Computed values

## amorphous ternary oxide containing indium and gallium in a mole ratio of 2 to 1, hydroxyl's H at interstitial H (charge -1; with two electrons trapped on metals)
HSE06 on r²SCAN geometries results
remark: such values missed their lab check, which had only other elements; a learned potential made the glass; most sites may ionize in a larger cell; some sites aren't minima in HSE06; some sites include a lasting rearrangement of the glass; most sites are probably less stable than at charge +1
mean abs(C_Q) for ²H over 33 sites: 0.243 MHz
unsigned quadrupolar coupling C_Q of the ²H nucleus, lowest value among 33 sites: 0.157 MHz
maximum magnitude of the ²H quadrupolar coupling constant C_Q over 33 sites: 0.299 MHz
²H NQCC (C_Q) magnitude scatter (1σ, N = 33 sites): 0.041 MHz
site-averaged ²H quadrupolar coupling magnitude abs(C_Q) over 5 sites with the host O bonded to 2 In: 0.273 MHz
mean abs(C_Q) for ²H over the 10 sites whose O is coordinated to 2 In + 1 Ga: 0.233 MHz

## Ga2O3 with an amorphous structure, H on metal at an O vacancy holding one H (charge +1)
HSE06 on r²SCAN geometries results
remark: such values missed their lab check, which had only other elements; a learned potential made the glass; some sites include a lasting rearrangement of the glass
mean abs(C_Q) for ²H over 24 sites: 0.076 MHz
unsigned quadrupolar coupling C_Q of the ²H nucleus, lowest value among 24 sites: 0.051 MHz
maximum magnitude of the ²H quadrupolar coupling constant C_Q over 24 sites: 0.096 MHz
²H NQCC (C_Q) magnitude scatter (1σ, N = 24 sites): 0.010 MHz
⟨abs(C_Q)⟩ of ²H over 8 sites bonded to 1 Ga: 0.079 MHz
⟨abs(C_Q)⟩ of ²H over 15 sites bonded to 2 Ga: 0.075 MHz

## amorphous In-Ga-Zn-O (In:Ga:Zn = 1:1:4), H on metal at an O vacancy holding one H (charge -1; with two electrons trapped on metals)
HSE06 on r²SCAN geometries results
remark: such values missed their lab check, which had only other elements; a learned potential made the glass; most sites may ionize in a larger cell; some sites include a lasting rearrangement of the glass; most sites are probably less stable than at charge +1
⟨abs(C_Q)⟩ of ²H over 9 sites bonded to 2 Zn: 0.065 MHz
⟨abs(C_Q)⟩ of ²H over 3 sites bonded to 3 Zn: 0.048 MHz

## amorphous ternary oxide containing indium and zinc in a mole ratio of 1 to 3, hydroxyl's H at interstitial H (charge -1; with two electrons trapped on metals)
HSE06 on r²SCAN geometries results
remark: such values missed their lab check, which had only other elements; a learned potential made the glass; most sites may ionize in a larger cell; most sites include a lasting rearrangement of the glass; most sites are probably less stable than at charge +1
site-averaged ²H quadrupolar coupling magnitude abs(C_Q) over 7 sites with the host O bonded to 3 Zn: 0.236 MHz